Simulation summary

| compound | system | functional | remark | result |
|---|---|---|---|---|
| β-Si3N4(0001) with 6.0 OH and 6.0 NH per nm² | reaction O-H* + HfCl4 → O-HfCl3* + HCl, 1.50 nm² cell, gas at 10 Pa | transition-state theory on r²SCAN+rVV10 | this method missed its lab check on sticking probabilities; a lower path may exist; includes a surface proton's move; the slab has a lower form | Arrhenius activation energy of the reaction from the adsorbed state at 250 °C 1.56 eV; log10 of the attempt frequency for reaction from the adsorbed state in s⁻¹ at 250 °C 12.3; log10 of the surface reaction rate constant relative to the adsorbed state, k in s⁻¹, T = 250 °C -2.7 |
| amorphous SiO2 with 4.1 OH/nm² | reaction O-[C3H9Si]* + TaCl5 → O-TaCl4* + [C3H9Si]Cl at a full inhibitor layer of (dimethylamino)trimethylsilane (bound by SiMe3(NMe2) + H* → SiC3H9* + C2H7N; 2.8 per nm²), A = 1.45 nm², P = 10 Pa | transition-state theory on optB88-vdW//r²SCAN+rVV10 | not checked against measurements; an unconfirmed saddle; one patch of a glass that a learned potential made; the slab has a lower form; with estimated vibrations | Arrhenius activation energy of the reaction from the adsorbed state at 400 °C 1.55 eV; log10 of the surface reaction rate constant relative to the adsorbed state, k in s⁻¹, T = 400 °C 2.8; common logarithm of the rate coefficient for the reverse process (per second) at 400 °C 4.5; log10 of the reaction probability at 400 °C -9.5 |
| clean Mo(110) | reaction hexyne → C6H9* + H* (by C-H scission; hexyne = 3-hexyne), A = 1.12 nm², P = 10 Pa | transition-state theory on r²SCAN+rVV10 | this method missed its lab check on sticking probabilities | Arrhenius activation energy of the reaction from the adsorbed state at 250 °C 0.41 eV; log10 of the attempt frequency for reaction from the adsorbed state in s⁻¹ at 250 °C 13.2; log10 of the surface reaction rate constant relative to the adsorbed state, k in s⁻¹, T = 250 °C 9.2; common logarithm of the rate coefficient for the reverse process (per second) at 250 °C 7.6; log10 of the reaction probability at 250 °C 0.0 |
| clean Ru(0001) | reaction Hf(NEtMe)4 → C12H31HfN4* + H* (by C-H scission; Hf(NEtMe)4 = tetrakis(ethylmethylamido)hafnium) at a full inhibitor layer of (dimethylamino)trimethylsilane (bound by SiMe3(NMe2) → SiC5H14N* + ½ H2; 1.9 per nm²), less one molecule per cell,, A = 1.57 nm², P = 10 Pa | transition-state theory on rev-vdW-DF2//r²SCAN+rVV10 | not checked against measurements; an unconfirmed saddle; the inhibitors move aside, over an unknown barrier; with estimated vibrations | Arrhenius activation energy of the reaction from the adsorbed state at 250 °C 0.42 eV; log10 of the surface reaction rate constant relative to the adsorbed state, k in s⁻¹, T = 250 °C 9.1; common logarithm of the rate coefficient for the reverse process (per second) at 250 °C 5.2; log10 of the reaction probability at 250 °C 0.0 |
| amorphous Al2O3 with 7.2 OH/nm² | reaction [C6H4N3]* + Mo(CO)6 → [C6H4N3]Mo(CO)5* + CO at a full inhibitor layer of benzotriazole (bound by benzotriazole + OH* → C6H4N3* + H2O; 3.6 per nm²), A = 1.11 nm², P = 10 Pa | transition-state theory on ωB97M-V//r²SCAN+rVV10 | not checked against measurements; one patch of a glass that a learned potential made; the slab has a lower form; with estimated vibrations | Arrhenius activation energy of the reaction from the adsorbed state at 250 °C 1.66 eV; log10 of the surface reaction rate constant relative to the adsorbed state, k in s⁻¹, T = 250 °C -3.7; common logarithm of the rate coefficient for the reverse process (per second) at 250 °C 3.1; log10 of the reaction probability at 250 °C -14.8 |
| clean W(110) | reaction Hf(NMe2)4 → C8H23HfN4* + H* (by C-H scission; Hf(NMe2)4 = tetrakis(dimethylamido)hafnium) at a full inhibitor layer of (dimethylamino)trimethylsilane (bound by SiMe3(NMe2) → SiC5H14N* + ½ H2; 2.0 per nm²), A = 1.48 nm², P = 10 Pa | transition-state theory on r²SCAN+rVV10 | not checked against measurements; an unconfirmed saddle; the inhibitors move aside, over an unknown barrier; with estimated vibrations | Arrhenius activation energy of the reaction from the adsorbed state at 250 °C 0.67 eV; log10 of the attempt frequency for reaction from the adsorbed state in s⁻¹ at 250 °C 8.5; log10 of the surface reaction rate constant relative to the adsorbed state, k in s⁻¹, T = 250 °C 2.1; common logarithm of the rate coefficient for the reverse process (per second) at 250 °C 6.7; log10 of the reaction probability at 250 °C -11.4 |
| clean TiN(100) | reaction [C5H7O2]* + Ru(EtCp)2 → EtCp* + [C5H7O2]Ru(EtCp)* (Ru(EtCp)2 = bis(ethylcyclopentadienyl)ruthenium) at a full inhibitor layer of acetylacetone (enol) (bound by Hacac → C5H7O2* + ½ H2; 3.4 per nm²), A = 1.78 nm², P = 10 Pa | transition-state theory on r²SCAN+rVV10 | not checked against measurements; a structure isn't fully relaxed; a surface atom is drawn up, over an unknown barrier; from a constrained structure, not a true saddle; its electronic state is in doubt; with estimated vibrations | Arrhenius activation energy of the reaction from the adsorbed state at 250 °C 7.77 eV; log10 of the attempt frequency for reaction from the adsorbed state in s⁻¹ at 250 °C 13.5; log10 of the surface reaction rate constant relative to the adsorbed state, k in s⁻¹, T = 250 °C -61.3; log10 of the reaction probability at 250 °C -74.8 |
| clean Pt(111) | reaction HfCl4 → HfCl3* + Cl* at a full inhibitor layer of 3-hexyne (bound by hexyne → C6H9* + ½ H2; 3.0 per nm²), less one molecule per cell,, A = 1.67 nm², P = 10 Pa | transition-state theory on rev-vdW-DF2//r²SCAN+rVV10 | not checked against measurements; with estimated vibrations | Arrhenius activation energy of the reaction from the adsorbed state at 250 °C 0.49 eV; log10 of the surface reaction rate constant relative to the adsorbed state, k in s⁻¹, T = 250 °C 8.4; common logarithm of the rate coefficient for the reverse process (per second) at 250 °C 11.4; log10(forward TOF / s⁻¹) at 250 °C, without the back reaction 4.1 |